formula & space group & lab value & functional & r2SCAN gap without the coupling [eV] \\
\hline
LaHP2O7·3H2O & Aea2 & - & r2SCAN meta-GGA & 5.80 \\
C26H18Br2N2Ni & P-1 & - & r2SCAN meta-GGA & 2.12 \\
LiSr3SbO6 & R-3c & - & r2SCAN meta-GGA & 4.06 \\
Ba3BiN & P63/mmc & - & r2SCAN meta-GGA & 1.08 \\
LiBa2GaSe4 & P21/m & - & r2SCAN meta-GGA & 2.19 \\
Na3TeO3F3 & R3 & - & r2SCAN meta-GGA & 3.36 \\
K2C2O4 & Pbam & - & r2SCAN meta-GGA & 3.15 \\
GaPaSnO6 & P-31c & - & r2SCAN meta-GGA & 3.27 \\
RbLiMg2Cl6 & C2/c & - & r2SCAN meta-GGA & 5.62 \\
BaTiO3 & P-3m1 & BaTiO3 (tetragonal, P4mm): band gap = 3.2 eV & r2SCAN meta-GGA & 2.13 \\
Ag3RhF6 & C2/m & - & r2SCAN meta-GGA & 1.17 \\
Rb4Cl3F & Cmmm & - & r2SCAN meta-GGA & 5.38 \\